DFT results

Within hybrid DFT (HSE06), Pd at the Ag position (PdAg) in Ba$_{5}$Ag$_{2}$Sn [Fmmm] (sublattice concentration 1/8) is found to have an average DOS within approximately ±0.4 eV of the Fermi level of 0.742 states/eV per atom. Within MVS, FePdP [P4/nmm] is found to have an average DOS within approximately ±0.4 eV of the Fermi level of 0.939 states/eV per atom. Within DFT (r2SCAN), a neutral Au-on-Co antisite (AuCo) in Hf$_{5}$Co$_{2}$Au [I4/mcm] (32-atom supercell) is found to have an average DOS within approximately ±0.4 eV of the Fermi level of 0.845 states/eV per atom. Within DFT (PBEsol), Fe2Co3Pt3Ni4 [P-1] is found to have an average DOS within approximately ±0.4 eV of the Fermi level of 1.094 states/eV per atom, a spin polarisation of the electronic states near the Fermi level of -50.51 %, a largest local magnetic moment (spin contribution) of 2.800 Bohr magnetons and an E$_{mix}$ (ref. FePt$_{3}$Ni$_{2}$ and FeCo$_{3}$Ni$_{2}$, both P$\bar{1}$) of -3.070 meV atom⁻¹. Within DFT (r2SCAN), a neutral missing Bi atom (VBi) in Rh$_{2}$AsBi [P2$_{1}$/c] (32-atom supercell) is found to have an average DOS within approximately ±0.4 eV of the Fermi level of 0.521 states/eV per atom. Within DFT (PBEsol), Fe2Pt [Fd-3m] is found to have an average DOS within approximately ±0.4 eV of the Fermi level of 0.870 states/eV per atom, a spin polarisation of the electronic states near the Fermi level of -3.65 % and a largest local magnetic moment (spin contribution) of 2.270 Bohr magnetons. Within HSE12s, Ir at the Pt position (IrPt) (10-fold site) in MoPt$_{2}$Si$_{3}$ [Pmc2$_{1}$] (sublattice concentration 1/8) is found to have an average DOS within approximately ±0.4 eV of the Fermi level of 0.145 states/eV per atom. A neutral Y interstitial ($\mathrm{Y_{i}}$) in Y$_{5}$Au$_{2}$Sb [I4/mcm] (32-atom supercell) was studied in hybrid DFT (HSE06), where its average DOS within approximately ±0.4 eV of the Fermi level equals 0.568 states/eV per atom.